crystal & symmetry & system & method & remark & result \\
\hline
PdPt$_{5}$Te$_{9}$S$_{3}$ & Cm & - & HSE06+D3(BJ) & - & theoretical band gap 0.00 eV \\
PtRh$_{7}$ & Immm & - & r²SCAN & - & lattice constant a 5.397 Å; lattice constant b 5.401 Å; lattice constant c 7.634 Å; density 13.66 g/cm³; mean distance to the nearest neighbour 2.699 Å; mean distance from Pt to its 12 nearest neighbours 2.699 Å \\
InIrY$_{2}$ & P4/mmm & (110) facet, d$_{slab}$ = 12.1 Å & vdW-DF3-opt1 & - & work function 3.65 eV \\
Sc3NiAl3Si2 & P-62m & - & PET-OMat-S (machine-learned potential) & - & formation energy -0.74 eV/atom \\
InTi$_{3}$S$_{6}$ & R$\bar{3}$ & - & r²SCAN & doubtful & density of states within about 0.4 eV of the Fermi level 0.394 states/eV per atom \\
Au$_{6}$CaGe$_{2}$ & P4/mmm & neutral Au vacancy (12-fold site), 36 atoms per supercell & HSE & - & density of states within about 0.4 eV of the Fermi level 0.254 states/eV per atom \\
PbMnSc & P4/nmm & - & MACE-MPA-0 (machine-learned potential) & - & volume 21.6 Å³/atom \\
AgP$_{3}$O$_{8}$ & C2/m & - & GGA-PBEsol & - & volume 12.3 Å³/atom \\